First-principles data

crystal	symmetry	case	method	remark	¹³⁹La Fermi contact hyperfine coupling [MHz]	¹³⁹La dipolar hyperfine term A_dip (A∥ = A_iso + 2A_dip) [MHz]
hexagonal La2O3	P-3m1	Ti on La's site, charge 0, spin 1/2, about Cs symmetry, nucleus: La with 7 O at 2.34 to 2.73 Å, 3.42 Å from the atom with the most spin, mean of 2 alike	PBEsol on HSE06 geometries	hardly checked against measurements for such a metal; the isotropic part lacks core polarization	0.54	0.09